Simulation summary

Task: estimate the DFT-LDA result for BaSr3Au4Sn2 (C2) (remark: doubtful: it includes the strain energy of another functional's geometry).
Answer: energy of mixing from Ba2Au2Sn and Sr2Au2Sn in the Immm structure 6.918 meV/atom

Q: What does r2SCAN meta-GGA give for Se substituting for I (site 2 of 3) in La6Ge3I5 (P-1) (1 in 10)?
A: The density of states within about 0.4 eV of the Fermi level is 0.196 states/eV per atom.